First-principles data

1. CuAl2-type Ta2Ni in I4/mcm, (110) surface: r2SCAN (remark: on the first side of (110), with the saddle 0.13 eV below the gas) H$_{2}$ dissociation barrier starting from the gas-phase molecule at the r2SCAN level 0 eV
2. Pd3As in Pnma, (011) surface: r2SCAN (remark: on (011), with the saddle 0.06 eV below the gas) H$_{2}$ dissociation barrier starting from the gas-phase molecule at the r2SCAN level 0 eV
3. Pr$_{3}$Tb$_{3}$Al$_{2}$Br$_{6}$(100) surface in Fmmm: r2SCAN (remark: on the PrTbAlBr side of (100), nearest to Al and Tb) H$_{2}$ dissociation barrier starting from the gas-phase molecule at the r2SCAN level 0.13 eV, r2SCAN activation energy for dissociation of adsorbed H$_{2}$ 0.43 eV, r2SCAN TS energy for H$_{2}$ dissociation relative to the gas-phase molecule and clean surface 0.13 eV
4. Hf$_{5}$Hg$_{3}$N$_{3}$(0001) surface in P3m1: r2SCAN (remark: on the first side of (0001), next to Hg) H$_{2}$ dissociation barrier starting from the gas-phase molecule at the r2SCAN level 0.94 eV, H$_{2}$ dissociated-state energy with the fragments next to each other (r2SCAN meta-GGA) 0.44 eV, r2SCAN TS energy for H$_{2}$ dissociation relative to the gas-phase molecule and clean surface 0.94 eV
5. Y$_{11}$HfGe$_{6}$Se$_{6}$(10$\bar{2}$) surface in C2: r2SCAN (remark: on (10−2), next to Ge and Hf) H$_{2}$ dissociation barrier starting from the gas-phase molecule at the r2SCAN level 0.12 eV, r2SCAN activation energy for dissociation of adsorbed H$_{2}$ 0.46 eV, r2SCAN TS energy for H$_{2}$ dissociation relative to the gas-phase molecule and clean surface 0.12 eV
6. Mg$_{3}$Ni$_{2}$(010) surface in Cmmm: r2SCAN (remark: on (010), next to Mg and Ni) H$_{2}$ dissociation barrier starting from the gas-phase molecule at the r2SCAN level 0.63 eV, r2SCAN TS energy for H$_{2}$ dissociation relative to the gas-phase molecule and clean surface 0.63 eV, H$_{2}$ dissociated-state energy with the fragments next to each other (r2SCAN meta-GGA) -0.64 eV
7. TaSiP in P4/nmm, (001) surface: r2SCAN (remark: on (001), next to P and Ta) H$_{2}$ dissociation barrier starting from the gas-phase molecule at the r2SCAN level 0.78 eV, r2SCAN TS energy for H$_{2}$ dissociation relative to the gas-phase molecule and clean surface 0.78 eV, H$_{2}$ dissociated-state energy with the fragments next to each other (r2SCAN meta-GGA) -0.07 eV
8. TaSiAs in P4/nmm, (001) surface: r2SCAN (remark: on (001), next to As) H$_{2}$ dissociation barrier starting from the gas-phase molecule at the r2SCAN level 1.22 eV, r2SCAN TS energy for H$_{2}$ dissociation relative to the gas-phase molecule and clean surface 1.22 eV, H$_{2}$ dissociated-state energy with the fragments next to each other (r2SCAN meta-GGA) 0.53 eV
9. TiSnO$_{4}$(11$\bar{1}$) surface in P2/c: r2SCAN (remark: on (11−1), with the saddle 0.08 eV below the gas) H$_{2}$ dissociation barrier starting from the gas-phase molecule at the r2SCAN level 0 eV
10. RhV$_{7}$S$_{14}$(0001) surface in P$\bar{3}$: r2SCAN (remark: on the Rh side of (0001), with the saddle 0.20 eV below the gas) H$_{2}$ dissociation barrier starting from the gas-phase molecule at the r2SCAN level 0 eV
11. Mn$_{3}$Al$_{4}$Cr$_{2}$O$_{12}$(001) surface in I4$_{1}$/amd: r2SCAN (remark: on (001), next to Al and O) H$_{2}$ dissociation barrier starting from the gas-phase molecule at the r2SCAN level 0.76 eV, r2SCAN TS energy for H$_{2}$ dissociation relative to the gas-phase molecule and clean surface 0.76 eV